WC predicts that PbRu3O8 (C2/m) (-3% uniaxial deformation along [001]) has a DOS within ~0.4 eV of E_F of 0.584 states/eV per atom.
DFT-PBEsol gives In2AlPSb2 (C2/m) a DOS within ~0.4 eV of E_F of 0.318 states/eV per atom.
DFT-PBEsol predicts that Co2Ag3Cu11 (P3m1) has a DOS within ~0.4 eV of E_F of 0.480 states/eV per atom, a spin polarisation near the Fermi level of -36.96 % and a largest local magnetic moment (spin contribution) of 1.642 μB.
DFT-PBEsol gives ordered NiGe0.125Si0.875 (Pm) (+1.5% biaxial strain parallel to (100)) a DOS within ~0.4 eV of E_F of 0.293 states/eV per atom, an elastic strain energy of 3.951 meV atom⁻¹ and a direction-averaged in-plane stress σ_ip (positive for tension) of 3.059 GPa.
DFT (LDA) predicts that simple cubic elemental antimony (remark: doubtful) has a DOS within ~0.4 eV of E_F of 0.504 states/eV per atom.
DFT-PBEsol predicts that CaPb9Co2 (P6/mmm) has a DOS within ~0.4 eV of E_F of 0.729 states/eV per atom, a spin polarisation near the Fermi level of -21.73 % and a largest local magnetic moment (spin contribution) of 0.740 μB.
optB88-vdW predicts that RuMn3Te8 (R-3) has a DOS within ~0.4 eV of E_F of 0.607 states/eV per atom, a spin polarisation near the Fermi level of -72.51 % and a largest local magnetic moment (spin contribution) of 1.275 μB.
DFT-PBEsol gives Hf2ZrNbO8 (Pmm2) (remark: doubtful) a DOS within ~0.4 eV of E_F of 0.252 states/eV per atom.